crystal  space group  method  remark  result
tetragonal ZrTi2Mn  P4/mmm  PET-OMat-S (machine-learned potential)  -  Voigt–Reuss–Hill shear modulus 37.19 GPa; Hill Young's modulus E_H 100.9 GPa; elastic stiffness c11 219.0 GPa; elastic stiffness c12 77.56 GPa; elastic stiffness c13 78.16 GPa; elastic stiffness c33 158.0 GPa
Ti4SnN2O  P-6m2  SevenNet-l3i5 (machine-learned potential)  -  Voigt–Reuss–Hill shear modulus 72.51 GPa; Hill Young's modulus E_H 192.0 GPa; elastic stiffness c11 289.6 GPa; elastic stiffness c12 129.5 GPa; elastic stiffness c13 122.3 GPa; elastic stiffness c33 306.0 GPa
cubic AuBiTe  P2_13  PET-OMat-S (machine-learned potential)  -  Voigt–Reuss–Hill shear modulus 7.86 GPa; Hill Young's modulus E_H 22.48 GPa; elastic stiffness c11 62.67 GPa; elastic stiffness c12 49.03 GPa; elastic stiffness c44 8.64 GPa; Poisson's ratio (Voigt–Reuss–Hill average) 0.430
monoclinic BaMnAs2O8  C2/m  PET-OMat-S (machine-learned potential)  not the ground state  Voigt–Reuss–Hill shear modulus 37.04 GPa; Hill Young's modulus E_H 91.13 GPa; Poisson's ratio (Voigt–Reuss–Hill average) 0.230; v_L (polycrystal) 4.906 km s⁻¹; shear sound speed (polycrystalline) 2.905 km s⁻¹; Debye temperature derived from elastic moduli 390.0 K
monoclinic Y3MgZnGa  Cm  SevenNet-l3i5 (machine-learned potential)  -  Voigt–Reuss–Hill shear modulus 18.99 GPa; Hill Young's modulus E_H 51.32 GPa; ΔE_mix vs. P-3m1 Y3Zn2Ga and P-3m1 Y3Mg2Ga -4.890 meV atom⁻¹; Poisson's ratio (Voigt–Reuss–Hill average) 0.351; v_L (polycrystal) 4.112 km s⁻¹; shear sound speed (polycrystalline) 1.969 km s⁻¹
orthorhombic YPd3Au4  Immm  PET-OMat-S (machine-learned potential)  -  Voigt–Reuss–Hill shear modulus 36.34 GPa; Hill Young's modulus E_H 99.62 GPa; Poisson's ratio (Voigt–Reuss–Hill average) 0.371; v_L (polycrystal) 3.557 km s⁻¹; shear sound speed (polycrystalline) 1.613 km s⁻¹; Debye temperature derived from elastic moduli 207.5 K
tetragonal Cs2BaSrTe2F2  P4mm  LDA  -  Voigt–Reuss–Hill shear modulus 15.15 GPa; Hill Young's modulus E_H 39.60 GPa; highest Γ-point phonon frequency of the simulation cell 247.4 1/cm; Poisson's ratio (Voigt–Reuss–Hill average) 0.307
rhombohedral Sc2Hf2Zr  R-3m  MACE-MPA-0 (machine-learned potential)  -  Voigt–Reuss–Hill shear modulus 33.78 GPa; Hill Young's modulus E_H 85.45 GPa; elastic stiffness c11 126.8 GPa; elastic stiffness c12 39.82 GPa; elastic stiffness c13 22.51 GPa; elastic stiffness c33 123.5 GPa
hexagonal MnCo6P4  P-6m2  r2SCAN  doubtful  Voigt–Reuss–Hill shear modulus 104.8 GPa; Hill Young's modulus E_H 269.9 GPa; elastic stiffness c11 366.6 GPa; elastic stiffness c12 133.9 GPa; elastic stiffness c13 143.7 GPa; elastic stiffness c33 336.6 GPa
rhombohedral Rb4BeP2  R-3m  PET-MAD-S 1.6 (machine-learned potential)  -  Voigt–Reuss–Hill shear modulus 6.97 GPa; Hill Young's modulus E_H 18.44 GPa; elastic stiffness c11 28.24 GPa; elastic stiffness c12 13.04 GPa; elastic stiffness c13 8.56 GPa; elastic stiffness c33 40.36 GPa
tetragonal Hf2TiVMo8  P-4m2  PET-OMat-S (machine-learned potential)  -  Voigt–Reuss–Hill shear modulus 57.04 GPa; Hill Young's modulus E_H 156.2 GPa; elastic stiffness c11 280.8 GPa; elastic stiffness c12 146.6 GPa; elastic stiffness c13 169.4 GPa; elastic stiffness c33 256.9 GPa
monoclinic Co5Pd2  C2/m  PET-OMat-S (machine-learned potential)  -  Voigt–Reuss–Hill shear modulus 75.59 GPa; Hill Young's modulus E_H 196.0 GPa; Poisson's ratio (Voigt–Reuss–Hill average) 0.296; v_L (polycrystal) 5.158 km s⁻¹; shear sound speed (polycrystalline) 2.775 km s⁻¹; Debye temperature derived from elastic moduli 400.0 K
CsRbCd2As2  P4mm  r2SCAN  -  Voigt–Reuss–Hill shear modulus 13.09 GPa; Hill Young's modulus E_H 32.76 GPa; elastic stiffness c11 55.97 GPa; elastic stiffness c12 11.19 GPa; elastic stiffness c13 12.24 GPa; elastic stiffness c33 26.13 GPa
RuPdO4  Cmmm  SevenNet-0 (machine-learned potential)  -  Voigt–Reuss–Hill shear modulus 44.79 GPa; Hill Young's modulus E_H 125.4 GPa; Poisson's ratio (Voigt–Reuss–Hill average) 0.400; v_L (polycrystal) 6.282 km s⁻¹; shear sound speed (polycrystalline) 2.570 km s⁻¹; Debye temperature derived from elastic moduli 388.5 K
tetragonal TaIr8  I4/mmm  SevenNet-l3i5 (machine-learned potential)  -  Voigt–Reuss–Hill shear modulus 114.2 GPa; Hill Young's modulus E_H 307.4 GPa; elastic stiffness c11 510.1 GPa; elastic stiffness c12 189.2 GPa; elastic stiffness c13 286.7 GPa; elastic stiffness c33 446.0 GPa
monoclinic Fe5Co2Ni5  C2/m  EAM (force field)  -  Voigt–Reuss–Hill shear modulus 51.89 GPa; Hill Young's modulus E_H 139.2 GPa; highest Γ-point phonon frequency of the simulation cell 304.9 1/cm; Poisson's ratio (Voigt–Reuss–Hill average) 0.341; v_L (polycrystal) 5.037 km s⁻¹; shear sound speed (polycrystalline) 2.473 km s⁻¹
monoclinic Ir2CuZn3  P2/m  PET-OMAD-S (machine-learned potential)  -  Voigt–Reuss–Hill shear modulus 67.30 GPa; Hill Young's modulus E_H 180.3 GPa; Poisson's ratio (Voigt–Reuss–Hill average) 0.340; v_L (polycrystal) 4.509 km s⁻¹; shear sound speed (polycrystalline) 2.223 km s⁻¹; Debye temperature derived from elastic moduli 315.3 K
monoclinic GaAlNSb  Cc  MACE-MPA-0 (machine-learned potential)  -  Voigt–Reuss–Hill shear modulus 24.64 GPa; Hill Young's modulus E_H 66.88 GPa; Poisson's ratio (Voigt–Reuss–Hill average) 0.357; v_L (polycrystal) 4.614 km s⁻¹; shear sound speed (polycrystalline) 2.175 km s⁻¹; Debye temperature derived from elastic moduli 275.4 K
monoclinic Fe2Ru3Co4Ni  Pm  MACE-MPA-0 (machine-learned potential)  -  Voigt–Reuss–Hill shear modulus 76.38 GPa; Hill Young's modulus E_H 204.6 GPa; highest Γ-point phonon frequency of the simulation cell 265.8 1/cm; Poisson's ratio (Voigt–Reuss–Hill average) 0.340; v_L (polycrystal) 5.681 km s⁻¹; shear sound speed (polycrystalline) 2.800 km s⁻¹
tetragonal Ga3Al2As2Sb3  I-4m2  MACE-MPA-0 (machine-learned potential)  -  Voigt–Reuss–Hill shear modulus 27.61 GPa; Hill Young's modulus E_H 70.78 GPa; elastic stiffness c11 96.33 GPa; elastic stiffness c12 21.98 GPa; elastic stiffness c13 42.98 GPa; elastic stiffness c33 77.56 GPa
Zn4In4Ga3Ge  P1  SevenNet-l3i5 (machine-learned potential)  -  Voigt–Reuss–Hill shear modulus 7.84 GPa; Hill Young's modulus E_H 22.22 GPa; highest Γ-point phonon frequency of the simulation cell 156.4 1/cm; ΔE_mix vs. C2/m ZnInGa and C2/m ZnInGe 0.036 meV atom⁻¹; Poisson's ratio (Voigt–Reuss–Hill average) 0.416; v_L (polycrystal) 2.861 km s⁻¹
monoclinic Au7Ag5  C2/m  EAM (force field)  -  Voigt–Reuss–Hill shear modulus 33.31 GPa; Hill Young's modulus E_H 92.73 GPa; Poisson's ratio (Voigt–Reuss–Hill average) 0.392; v_L (polycrystal) 3.443 km s⁻¹; shear sound speed (polycrystalline) 1.450 km s⁻¹; Debye temperature derived from elastic moduli 190.8 K
tetragonal Ag9Cu  P4/mmm  PET-OMAD-S (machine-learned potential)  -  Voigt–Reuss–Hill shear modulus 38.71 GPa; Hill Young's modulus E_H 104.5 GPa; elastic stiffness c11 175.2 GPa; elastic stiffness c12 70.67 GPa; elastic stiffness c13 103.9 GPa; elastic stiffness c33 141.5 GPa
tetragonal Ti5RhCo4  P4/mmm  SevenNet-l3i5 (machine-learned potential)  -  Voigt–Reuss–Hill shear modulus 33.11 GPa; Hill Young's modulus E_H 93.33 GPa; elastic stiffness c11 206.8 GPa; elastic stiffness c12 152.6 GPa; elastic stiffness c13 155.6 GPa; elastic stiffness c33 204.2 GPa
B2 ScAl  -  SevenNet-0 (machine-learned potential)  -  Voigt–Reuss–Hill shear modulus 13.76 GPa; Hill Young's modulus E_H 39.20 GPa; elastic stiffness c11 89.53 GPa; elastic stiffness c12 85.82 GPa; elastic stiffness c44 37.44 GPa; Poisson's ratio (Voigt–Reuss–Hill average) 0.425
wolframite-type GaTaO4  P2/c  SevenNet-0 (machine-learned potential)  -  Voigt–Reuss–Hill shear modulus 76.33 GPa; Hill Young's modulus E_H 201.3 GPa; Poisson's ratio (Voigt–Reuss–Hill average) 0.319
cubic MgFe3C  Pm-3m  SevenNet-0 (machine-learned potential)  -  Voigt–Reuss–Hill shear modulus 69.62 GPa; Hill Young's modulus E_H 184.2 GPa; elastic stiffness c11 333.7 GPa; elastic stiffness c12 92.54 GPa; elastic stiffness c44 47.38 GPa; Poisson's ratio (Voigt–Reuss–Hill average) 0.323
CdHg3ZnTe5  R3m  Stillinger-Weber (force field)  -  Voigt–Reuss–Hill shear modulus 16.41 GPa; Hill Young's modulus E_H 43.89 GPa; elastic stiffness c11 71.28 GPa; elastic stiffness c12 34.60 GPa; elastic stiffness c13 30.88 GPa; elastic stiffness c33 68.75 GPa
monoclinic Ta2NbSbO10  Pm  PBEsol  -  Voigt–Reuss–Hill shear modulus 22.87 GPa; Hill Young's modulus E_H 52.74 GPa; highest Γ-point phonon frequency of the simulation cell 981.2 1/cm; Poisson's ratio (Voigt–Reuss–Hill average) 0.153; v_L (polycrystal) 3.249 km s⁻¹; shear sound speed (polycrystalline) 2.079 km s⁻¹
monoclinic CsK5H4F2  C2/m  PBEsol  -  Voigt–Reuss–Hill shear modulus 12.09 GPa; Hill Young's modulus E_H 29.74 GPa; highest Γ-point phonon frequency of the simulation cell 775.1 1/cm; ΔE_mix vs. Immm K3H2F and Immm Cs3H2F 14.30 meV atom⁻¹; Poisson's ratio (Voigt–Reuss–Hill average) 0.230; v_L (polycrystal) 3.841 km s⁻¹
tetragonal AgBiOSe  P4/nmm  MACE-MPA-0 (machine-learned potential)  -  Voigt–Reuss–Hill shear modulus 22.68 GPa; Hill Young's modulus E_H 61.52 GPa; elastic stiffness c11 123.2 GPa; elastic stiffness c12 67.19 GPa; elastic stiffness c13 48.34 GPa; elastic stiffness c33 85.92 GPa
ScZrZn2  Cmcm  PET-OMAD-S (machine-learned potential)  -  Voigt–Reuss–Hill shear modulus 39.16 GPa; Hill Young's modulus E_H 103.0 GPa; Poisson's ratio (Voigt–Reuss–Hill average) 0.315; v_L (polycrystal) 4.833 km s⁻¹; shear sound speed (polycrystalline) 2.510 km s⁻¹; Debye temperature derived from elastic moduli 320.1 K